DFT results

compound	space group	system	functional	remark	result
Cu2InAlO4	C2/m, No. 12	neutral point defect V_In, 32-atom cell	DFT-r2SCAN	-	mean outward shift of the defect site's first shell of neighbours 0.158 Å; largest shift of a host atom 0.318 Å
Zr3MoC2N2	Cm, No. 8	-	TM	-	theoretical band gap 0.0 eV
Sc6PtSe2	P-62m	(10-10) surface, 12.9 Å film	DFT-PBEsol	-	surface energy 0.9 J/m²
Ga3NAsSb	Imm2, No. 44	(100)-oriented surface, 7.5 Å film	r²SCAN+SOC	doubtful: it includes the strain energy of another functional's geometry	surface energy 0.4 J/m²
stannite-type Cu2CdSiTe4	-	point defect Ge_Te, 1 in 16	DFT-r2SCAN	-	lattice constant a 6.109 Å; lattice constant c 11.84 Å; mean distance from the doped site to its 4 nearest neighbours 2.447 Å; change in volume per atom -1.348 %
Ti10Ge3Si3	Amm2, No. 38	point defect As_Si (site 2 of 2), 1 in 6	DFT-r2SCAN	-	lattice constant a 5.156 Å; lattice constant b 12.99 Å; lattice constant c 7.503 Å; mean distance from the doped site to its 11 nearest neighbours 2.757 Å; change in volume per atom 0.187 %
La8P3NS3	R-3m, No. 166	point defect Se_P, 1 in 6	DFT-HSE06	doubtful: it includes the strain energy of another functional's geometry	substitution energy -0.8 eV
Ti3NSe	Cmcm, No. 63	(110)-oriented surface, 9.2 Å film	DFT-HSE06	-	density of states within about 0.2 eV of the Fermi level 0.399 states/eV per atom
In2Ga5AlP8	P3m1, No. 156	neutral point defect V_In (site 1 of 2), 48-atom cell	DFT-r2SCAN	-	mean outward shift of the defect site's first shell of neighbours -0.370 Å; largest shift of a host atom 0.389 Å
MnTi3C2As2	P3m1, No. 156	point defect N_C (next to 3 Mn and 3 Ti), 1 in 8	r²SCAN+rVV10	doubtful: it includes the strain energy of another functional's geometry	substitution energy -1.5 eV
Pt2SnBi	P-6m2, No. 187	(11-20)-oriented surface, 6.4 Å film	HSE12s	-	theoretical band gap 0.0 eV
RbTlI2	R3m	(11-20) surface, 12.3 Å film	DFT-r2SCAN	-	ionization energy 5.3 eV
Zn4S3Se	R3m, No. 160	point defect Cu_Zn (site 3 of 4), 1 in 16	vdW-DF2	-	theoretical widest gap near the Fermi level 1.772 eV; theoretical gap between filled and empty levels 0.000 eV
IrCuO4	I41md	neutral Cu-on-Ir antisite, 24-atom cell	LAK	-	density of states within about 0.4 eV of the Fermi level 0.615 states/eV per atom
Mg2LaPt	Cmcm	-	SevenNet-l3i5 (machine-learned potential)	-	elastic Debye temperature 172.9 K
Hf3Rh2NiGa2Al	Cm, No. 8	neutral point defect N_i, 27-atom cell, from the pure elements	PET-OMAD-S (machine-learned potential)	-	formation energy -1.3 eV
Sc3Fe8Ga	R3m, No. 160	-	DFT-PBEsol	-	density of states within about 0.4 eV of the Fermi level 0.848 states/eV per atom; spin polarisation near the Fermi level -4.73 %; shear modulus (Hill average) 76.23 GPa; Young's modulus (Hill average) 197.7 GPa; elastic constant C11 270.0 GPa; elastic constant C12 112.8 GPa
AuZnGe	F-43m	Mg substituting for Zn, 1 in 8	DFT-HSE06	-	density of states within about 0.4 eV of the Fermi level 0.247 states/eV per atom
skippenite (Bi2Se2Te)	-	point defect Ag_Bi, 1 in 14	N12	doubtful: it includes the strain energy of another functional's geometry	substitution energy 1.9 eV
La2CuZn4Ga3	C222, No. 21	-	r²SCAN+D3(BJ)-ATM	-	density of states within about 0.4 eV of the Fermi level 0.435 states/eV per atom
BeCdSe2	Pmn21, No. 31	-	mTASK	-	theoretical smallest direct gap 3.155 eV
Hf3VTe8	R-3m, No. 166	-	r²SCAN+D3(BJ)	-	volume 30 Å³ per atom
YPt3As	I4mm, No. 107	(100)-oriented surface, 6.0 Å film	DFT-HSE06	doubtful: it includes the strain energy of another functional's geometry	surface energy 1.5 J/m²
KNa2CrO4	I-42m, No. 121	(100)-oriented surface, 11.5 Å film	DFT-HSE06	-	electron affinity 3.4 eV
Y2IrGe	P21/m, No. 11	(100)-oriented surface, 10.7 Å film	DFT-HSE06	-	theoretical band gap 0.0 eV
Zr3Fe2Ir	P4/mmm, No. 123	(110)-oriented surface, 9.0 Å film	DFT-HSE06	-	magnetic moment 0.5 μB per atom
PtPd6Cu	P4/mmm, No. 123	neutral point defect Cu_Pt, 32-atom cell, from the pure elements	DFT-r2SCAN	-	formation energy -0.3 eV
ZrPdSn	P63/mmc	(11-20) surface, 9.3 Å film	BEEF-vdW	-	work function 4.5 eV
Mg3PtAu2	P4/mmm, No. 123	-	DFT (LDA)	doubtful: it includes the strain energy of another functional's geometry	formation energy -0.7 eV per atom
InGa5PAs5	Pm, No. 6	neutral point defect F_i, 24-atom cell, from the pure elements	DFT-r2SCAN	-	formation energy -1.8 eV
ZrVO4	P2/c, No. 13	-	DFT-HSE06	-	theoretical gap between filled and empty levels 2.370 eV; largest spin moment on one atom 0.981 μB
AuAlS2	Ibam, No. 72	point defect Cd_Al, 1 in 8	r²SCAN+D3(BJ)	-	theoretical widest gap near the Fermi level 1.701 eV; theoretical gap between filled and empty levels 0.000 eV